DFT results

| Formula | Space group | System | Method | Remark | Result |
|---|---|---|---|---|---|
| CuSiPSe | R3m, No. 160 | - | r2SCAN+rVV10 | - | cell volume per atom 19.0 Å3/atom |
| Cd3ZnS4 | P-43m | - | r²SCAN | - | cell volume per atom 23.8 Å3/atom |
| Ba2Nb2O7 | C2/m | (110) surface | r²SCAN | - | ionisation energy 6.31 eV |
| Zr2HfO | C2/c, No. 15 | - | r²SCAN | - | cell volume per atom 17.7 Å3/atom |
| Pd5TmSi | P4/mmm, No. 123 | - | r²SCAN | - | density ρ 10.82 g/cm^3; ΔE vs. competing phases -23 meV atom⁻¹; Fermi-level density of states 0.14 per eV per atom |
| ZnCa2O3 | C2/c, No. 15 | - | HSEsol | - | formation energy from the elements -2.50 eV/atom |
| Zn3MgSe4 | I-42m, No. 121 | start: r²SCAN | GW (G0W0 from r2SCAN) | - | computed bandgap energy 3.20 eV |
| Ga2ZnSiAs4 | I-42m, No. 121 | Li interstitial defect (Li_i) | a hydrogen-like model (on r2SCAN's band mass) | a hydrogen-like estimate | donor level below the CBM (DD-RSH-CAM) 0.01 eV; min(ET − EV, EC − ET) for the deepest defect level in DD-RSH-CAM 0.01 eV |